First-principles data

Within LAK on r²SCAN geometries, a Zn atom (bonded to 4 O; 3.65 Å from the defect) at interstitial H (charge -1; as H on metal; nearest metals In at 1.7 Å, Ga at 2.4 Å, In at 2.6 Å, In at 3.1 Å and In at 3.2 Å) in amorphous InGaZnO4 (remark: such values missed their lab check; a learned potential made the glass; usually not the lowest form at this charge) is found to have a quadrupole coupling C_Q of ⁶⁷Zn of 20.1 MHz.